Computed values

r2SCAN+U predicts that EuMn7O12 in Im-3, cubic has a cell volume per atom of 10.3 Å³/atom.